Computed values

| Compound | Symmetry | Method | Enthalpy of formation [eV atom⁻¹] |
|---|---|---|---|
| SrMgP2O7 | P21/c, monoclinic | HSE06 | -2.8 |